We ran HSE on cubic Rh3S4 (space group Fd-3m, no. 227) and found that its calculated minimum direct band gap is 0.60 eV.

We ran HSE on monoclinic NiZnTe3O8 (space group C2, no. 5) and found that its calculated minimum direct band gap is 4.50 eV and its calculated E_gap with SO coupling is 4.47 eV.

When calcite-type aluminium orthoborate (space group R-3c, no. 167) is calculated with HSE, the calculated minimum direct band gap is 8.06 eV and the calculated E_gap with SO coupling is 7.93 eV.

When tribasic magnesium phosphate-III is calculated with HSE, the calculated minimum direct band gap is 7.08 eV and the calculated E_gap with SO coupling is 7.06 eV.

When rhombohedral barium selenite (space group R3c, no. 161) is calculated with HSE, the calculated minimum direct band gap is 4.87 eV and the calculated E_gap with SO coupling is 4.81 eV.

We ran HSE on monoclinic IrMnCa2O6 (space group P2_1/m, no. 11) and found that its calculated minimum direct band gap is 1.25 eV.

We ran HSE on Na3MnNp2N6 (space group C2/m) and found that its calculated minimum direct band gap is 2.00 eV.

When triclinic MoAg2TlCl8 (space group P-1, no. 2) is calculated with HSE, the calculated minimum direct band gap is 1.81 eV.

We ran HSE on Na2PrDyO4 (space group I-4m2) (remark: 4f levels left out) and found that its calculated minimum direct band gap is 5.22 eV.

When Cs2KNaH4 (space group P2/m) is calculated with HSE, the calculated minimum direct band gap is 3.18 eV and the calculated E_gap with SO coupling is 3.18 eV.

We ran r²SCAN+rVV10 on hexagonal MnRb6S4 (space group P6_3mc, no. 186) and found that its calculated minimum direct band gap is 1.61 eV.

When trigonal OsCrEuO6 (space group P-31c, no. 163) is calculated with HSE, the calculated minimum direct band gap is 0.75 eV.

We ran HSE on InPSe2S2 (space group C2) and found that its calculated minimum direct band gap is 3.04 eV and its calculated E_gap with SO coupling is 2.73 eV.

When KScSn2Br8 (space group P2/m) is calculated with HSE, the calculated minimum direct band gap is 3.02 eV, the calculated E_gap with SO coupling is 2.92 eV and the calculated minimum direct band gap with spin-orbit coupling is 2.96 eV.

When trigonal TbCaKBr6 (space group P-31c, no. 163) is calculated with r²SCAN+rVV10 (remark: 4f levels left out), the calculated minimum direct band gap is 4.98 eV.

We ran HSE on tetragonal AuCuRb2H6 (space group I4/mmm, no. 139) and found that its calculated minimum direct band gap is 2.58 eV, its calculated E_gap with SO coupling is 2.59 eV and its calculated minimum direct band gap with spin-orbit coupling is 2.62 eV.

We ran HSE on monoclinic IrAcH4 (space group C2/c, no. 15) and found that its calculated minimum direct band gap is 2.28 eV, its calculated E_gap with SO coupling is 1.96 eV and its calculated minimum direct band gap with spin-orbit coupling is 1.97 eV.

We ran r²SCAN on monoclinic NpTl2O2F4 (space group C2/m, no. 12) and found that its calculated minimum direct band gap is 1.71 eV and its calculated E_gap with SO coupling is 1.27 eV.

When YBiS3 (space group P21/m) is calculated with r²SCAN+rVV10, the calculated minimum direct band gap is 2.16 eV and the calculated E_gap with SO coupling is 1.50 eV.

When Ag2GeSe2S (space group Cmc21) is calculated with HSE, the calculated minimum direct band gap is 1.35 eV and the calculated E_gap with SO coupling is 1.06 eV.

When monoclinic CmAsO3 (space group P2_1/m, no. 11) is calculated with r²SCAN, the calculated minimum direct band gap is 3.14 eV.

We ran HSE on monoclinic UAg2Cs2Se4 (space group C2/m, no. 12) and found that its calculated minimum direct band gap is 2.10 eV.

We ran r²SCAN+rVV10 on triclinic NbK2BrCl6 (space group P1, no. 1) and found that its calculated minimum direct band gap is 1.08 eV.

We ran HSE on monoclinic Ag2P2O7 (space group C2/m, no. 12) and found that its calculated minimum direct band gap is 2.11 eV.

When monoclinic Co3Tl2Cl8 (space group C2/m, no. 12) is calculated with HSE, the calculated minimum direct band gap is 3.73 eV and the calculated E_gap with SO coupling is 3.72 eV.

We ran r²SCAN on monoclinic Hg2P3Cl (space group C2/c, no. 15) and found that its calculated minimum direct band gap is 1.88 eV and its calculated E_gap with SO coupling is 1.37 eV.

We ran HSE on CsVO(PO4) (space group P212121) and found that its calculated minimum direct band gap is 4.38 eV.

We ran HSE on Pt2In2O7 (space group Fd-3m) and found that its calculated minimum direct band gap is 3.82 eV, its calculated E_gap with SO coupling is 3.59 eV and its calculated minimum direct band gap with spin-orbit coupling is 3.59 eV.

When trigonal Sr2H2S (space group P-3m1, no. 164) is calculated with HSE, the calculated minimum direct band gap is 4.09 eV and the calculated E_gap with SO coupling is 2.85 eV.

When tetragonal CoFeRbAs2 (space group I-4m2, no. 119) is calculated with HSE, the calculated minimum direct band gap is 0.43 eV.

When hexagonal YCeH2Br4 (space group P-6m2, no. 187) is calculated with r²SCAN+rVV10, the calculated minimum direct band gap is 0.93 eV.

When trigonal Au2RbCs3H6 (space group P-3m1, no. 164) is calculated with HSE, the calculated minimum direct band gap is 3.26 eV, the calculated E_gap with SO coupling is 2.81 eV and the calculated minimum direct band gap with spin-orbit coupling is 3.23 eV.